DFT results

With LAK on r²SCAN geometries, we obtain for an In atom (bonded to 6 O at 2.07 to 2.58 Å) in a-InGaZnO (In:Ga:Zn = 3:1:2) (melt-quench model no. 6, without defects) (remark: such values missed their lab check, which had only other elements; a learned potential made the glass) a ¹¹⁵In quadrupolar coupling constant C_Q of 357 MHz.
With r²SCAN, we obtain for an In atom (bonded to 6 O at 2.13 to 2.32 Å) in a-InGaZnO (In:Ga:Zn = 2:1:1) (melt-quench model no. 6, without defects) (remark: such values missed their lab check, which had only other elements; a learned potential made the glass) a ¹¹⁵In quadrupolar coupling constant C_Q of 149 MHz and an electric field gradient asymmetry parameter of 0.71.